Simulation summary

According to HSE06 on r2SCAN geometries, a Zn atom (bonded to 4 O; 3.69 Å from the defect) at an O vacancy holding one H (charge +1; as H on metal; the missing O was bonded to 4 In; nearest metals In at 2.1 Å, In at 2.3 Å, In at 2.3 Å, In at 2.5 Å and Ga at 3.5 Å) in amorphous In-Ga-Zn oxide (In:Ga:Zn = 3:1:2) (remark: such values missed their lab check; a learned potential made the glass; the sign means little, as η is near 1) has an electric quadrupole interaction constant C_Q(⁶⁷Zn) of 17.4 MHz.
According to HSE06 on r2SCAN geometries, an O atom (of a hydroxyl; neighbours Zn at 1.93 Å (which has 4 O), Zn at 2.05 Å (5 O), Zn at 2.06 Å (4 O); H at 0.984 Å; 0.98 Å from the defect) at interstitial H (charge +1; as a hydroxyl; nearest metals Zn at 2.3 Å, Zn at 2.6 Å, Zn at 2.6 Å, In at 2.7 Å and In at 2.8 Å) in amorphous phase of In-Ga-Zn-O with 1:1:2 cation stoichiometry (remark: such values missed their lab check; a learned potential made the glass) has a ¹⁷O quadrupole coupling constant (C_Q) of -5.22 MHz and an EFG asymmetry parameter η of 0.35.
According to ωB97M-V//r2SCAN+rVV10, AlMe2Cl adsorbed on hydroxylated wurtzite ZnO(0001), with 5.6 bridging OH per nm² (adsorbed as the whole molecule, 0.92 per square nanometre) (remark: not checked against measurements; the slab has an unscreened polarization field; counts from the monomer, though the vapour can be largely dimers; at best metastable, as a reacted form is lower in r2SCAN+rVV10; a bond of the surface opens) has an E_slab+ads − E_slab − E_ads,free of -3.14 eV.
At the r2SCAN+rVV10 level, the tetragonal (P42/nmc) phase of Hf₀.₅Zr₀.₅O₂ doped with Sc on 6.25% of cation sites, with 1.56% of the O sites vacant for charge compensation (epitaxial constraint: polar phase (111), biaxial strain +1%, orientation of lowest energy for this phase, 1 SQS, Hf₁₅Zr₁₅Sc₂O₆₃) shows an average Bader charge per Sc atom of 2.13 e, an average Bader charge per Hf atom of 2.73 e, an average Bader charge per Zr atom of 2.69 e and an average Bader charge per O atom of -1.36 e.